Calculations on ZrAl2B6 in P6/mmm with DFT-r2SCAN yield a shear modulus G of 138 GPa, a Young's modulus of elasticity of 339 GPa, a Poisson's ratio σ of 0.23, a theoretical density of 4.23 g cm⁻³, an inverse volume compressibility of 204 GPa and a universal elastic anisotropy (AU) of 0.93.
Calculations on CsLiAc2O4 in Cmcm with r2SCAN shifted to the HSE06 gap yield a refractive index for 589 nm light polarised parallel to the a-axis of 1.92, an index of refraction along b at a wavelength of 589 nm of 1.91 and a n (E ∥ c, λ = 589 nm) of 1.93.
Calculations on Ir₃Rh₃Ti₂ in Pmmm, no. 47 with DFT-r2SCAN yield a DOS at EF of 0.70 per eV per atom.
Calculations on Mo₄V₃Ti in P4/mmm, no. 123 with DFT-r2SCAN yield a DOS at EF of 1.05 per eV per atom.
Calculations on Sn₃Rb₂Cl₈ in C2/m, no. 12 with r2SCAN+rVV10 yield an electron density-of-states effective mass of 0.91 m₀, an effective density of states at the conduction band edge at 300 K of 2.2e+19 per cm³, a gap to the next-higher conduction band of 0.36 eV, an effective mass (holes) of 6.2 m₀, a m*_DOS,h of 9.0 m₀ and a 300 K effective density of valence-band states NV of 6.7e+20 per cm³.
Calculations on Cu₃MgSr₂Ge₄ in P-4m2, no. 115 with DFT-r2SCAN yield an interband ε2 at 0.5 eV of 76, an interband ε2 at 0.75 eV of 36, an interband ε2 at 1 eV of 23, an interband ε2 at 1.25 eV of 20, an interband ε2 at 1.5 eV of 14 and an interband ε2 at 2 eV of 6.4.
With DFT-r2SCAN, we obtain for Au₃Sb in Pnma, no. 62 a calculated E_gap of 0.00 eV.
With DFT-r2SCAN, we obtain for MgLa₆Si₂ in Immm, no. 71 a ρλ along the worst axis of 56.0 ×10⁻¹⁶ Ω m² and a spin polarization P of the electric current of 8 %.
With DFT-r2SCAN, we obtain for IrAlPdO₆ in P-31c, no. 163 a saturation magnetization of 0.26 T and a spin polarization of the density of states at the Fermi level of -71 %.
With DFT-r2SCAN, we obtain for Th6TcIn2 in P-62m an enthalpy of formation of -0.27 eV/atom.
With r2SCAN+U shifted to the HSE06 gap, we obtain for CsFeHPO₄F₂ in C222₁, no. 20 a refractive index extrapolated to infinite wavelength of 1.62, an optical dielectric constant of 2.61, an index of refraction n for 589 nm light of 1.64, a birefringence Δn at long wavelengths of 0.022, a birefringence at 589 nm of 0.027 and an Abbe number of 34.
With DFT-r2SCAN, we obtain for Sc₈C₃O₄N in R-3m, no. 166 a Sc 3d projected DOS at the Fermi level (states/eV per Sc atom) of 0.22, a C 2p projected DOS at the Fermi level (states/eV per C atom) of 0.040, an O 2p projected DOS at the Fermi level (states/eV per O atom) of 0.022 and a N 2p projected DOS at the Fermi level (states/eV per N atom) of 0.021.